BeP2 (C2/c) by Boltzmann equation in r2SCAN => proportion of κ_L due to wave-like phonon tunnelling at 300 K (Boltzmann equation, r2SCAN) 0.34 %, highest-to-lowest directional ratio of lattice thermal conductivity κ_l at 300 K obtained by solving the BTE with r2SCAN force constants 1.19, r2SCAN BTE phonon thermal conductivity κ_ph in the direction of poorest heat conduction at 300 K 76.51 W m⁻¹ K⁻¹, average phonon broadening relative to mode frequency at 300 K from the BTE with the r2SCAN functional 0.22 %, average κ_L at 300 K (BTE, r2SCAN) 85.54 W m⁻¹ K⁻¹